Calculated properties

Ta4NbCN4 (P3m1) / MACE-MPA-0 (machine-learned potential) / mean atomic volume: 11.0 Å³ per atom
MoPbO4 (P213) / GAM / E_f: -1.64 eV/atom; vs measured: MoPbO4 (wulfenite, I41/a): formation enthalpy = -1051.9 kJ/mol (298.15 K)
Zr4Fe2Pt2Bi3Sb (C2) / M05-2X / calculated smallest valence-to-conduction band gap at the same k-point: 3.629 eV
L12 tantalum trialuminide / DFT (PBEsol) (remark: without LO-TO splitting) / top zone-centre optical mode: 337 cm-1
Mn-Zn compound MnZn5 (Cmmm) / r2SCAN meta-GGA / calculated band gap: 0.00 eV
silver titanium telluride Ag4TiTe4 (I-42m), -4.5% biaxial strain in the (110) plane / PET-OMAD-S+D3(BJ) (machine-learned potential) / mean atomic volume: 25.8 Å³ per atom
full-Heusler ZrNi2In / PET-OMat-S (machine-learned potential) / mean atomic volume: 15.7 Å³ per atom
SrPbSSe (P4/mmm) / PET-MAD-S 1.6 (machine-learned potential) / E_f: -1.57 eV/atom
Ti-Nb-Cr compound TiNbCr4 (F-43m) / DFT (PBEsol) (remark: without LO-TO splitting) / top zone-centre optical mode: 426 cm-1
alpha-GeTe (R3m), +0.75% shear strain between [0001] and [1-100] / HISS+SOC / lowest zone-centre optic mode frequency (negative when imaginary): 121.4 cm-1
Cu-Au-Ag-Sn compound Cu2AuAg6Sn3 (C2/m) / DFT (PBEsol) / density: 10.61 g/cm3 / mean NN distance: 2.839 angstrom / a-axis lattice constant: 10.18 angstrom / lattice parameter b: 5.734 angstrom / unit-cell parameter c: 7.124 angstrom / angle between the a and c axes of the conventional cell: 92.40 °
AlGa2PO7 (Cm) / HSE06 hybrid DFT (remark: doubtful: it includes the strain energy of another functional's geometry) / energy relative to the composition-weighted average of Al3PO7 and Ga3PO7 in their R3m forms: 2.300 meV/atom
Ta3AlC2 MAX phase, +1.5% uniaxial strain along [0001] / r2SCAN meta-GGA / mean transverse normal strain: -0.325 %
Cu2ZnGeTe2Se2 (P1) / r2SCAN meta-GGA / mean separation ⟨d⟩ between selenium and its 4 closest neighbors: 2.434 angstrom
Zr-Ti-In compound Zr4TiIn (P4/mmm) / r2SCAN meta-GGA / mean atomic volume: 22.0 Å³ per atom
Lu2S2Se (Immm) / DFT (PBEsol) / transverse sound velocity vt of the polycrystalline aggregate: 2.195 km s⁻¹ / ΘD (elastic): 249.0 K